* amorphous TiO2 film surface with an areal OH density of 4.1/nm², reaction O-[C5H13O2Si]* + Hf(NMe2)4 → O-Hf(NMe2)3* + [C5H13O2Si]NMe2* (Hf(NMe2)4 = tetrakis(dimethylamido)hafnium) at a full inhibitor layer of trimethoxy(propyl)silane (bound by Si(nPr)(OMe)3 + H* → SiC5H13O2* + CH4O; 2.0 per nm²), less one molecule per cell,, 1.46 nm² cell, gas at 10 Pa: transition-state theory on HSE06-D3(BJ)//r²SCAN+rVV10 (remark: not checked against measurements; an unconfirmed saddle; one patch of a glass that a learned potential made; with estimated vibrations) log10 of the rate constant from the adsorbed state in s⁻¹ at 250 °C -5.6
* wurtzite BeO [P63mc, #186]: HSE O-Be bond length (3 nearest Be atoms) 1.64 Å, O–Be bond-stretching force constant (3 nearest Be neighbours) 5.5 eV/Å², interatomic distance r(O–Be) to the 4th closest Be atom 1.65 Å, O–Be stretching force constant for the 4th nearest Be atom 5.1 eV/Å²
* gaseous RuCl3⁺, triplet, cation of: ruthenium trichloride: r²SCAN-D4//ωB97X-D3(BJ) (remark: the singlet is spin-contaminated, so the true gap is probably about twice this) singlet–triplet electronic energy gap (E_S − E_T) 0.37 eV
* SiHCH2CHCH2* → CH2CHCH2* + SiH* on Si-terminated PtSi(011) (lattice parameters b < a < c): harmonic transition-state theory on optB88-vdW//rev-vdW-DF2 (remark: the same calculation in rev-vdW-DF2 missed its lab check on barriers; the saddle has no imaginary mode on a rigid slab) log₁₀ of the forward rate constant k_f (s⁻¹) at 200 °C 8.0, log₁₀ of the forward rate constant k_f (s⁻¹) at 300 °C 9.1, log₁₀ of the forward rate constant k_f (s⁻¹) at 400 °C 9.9, log10 of the site-normalized backward rate constant in s⁻¹ at unit coverages, 300 °C 11.4